Calculated properties

Within HSE06, Sr substituting for Hf neighboring Ta substituting for Hf in polar orthorhombic hafnium oxide [Pca21] (charge 0, spin 1/2, about C1 symmetry, nucleus: O with 3 Hf at 2.03 to 2.14 Å, 4.55 Å from the atom with the most spin) (remark: this charge is never the stable one; the electron may be partly the host's own) is found to have an isotropic ¹⁷O hyperfine coupling a of -2.56 MHz, an axial ¹⁷O hyperfine coupling b (A∥ = a + 2b) of -2.74 MHz, a quadrupole coupling eQVzz/h of ¹⁷O of 1.67 MHz, a field-gradient asymmetry η of 0.49, a net spin on the atom (in its Voronoi cell) of 0.015 electrons and a net p spin on the atom (in its PAW sphere) of 0.013 electrons.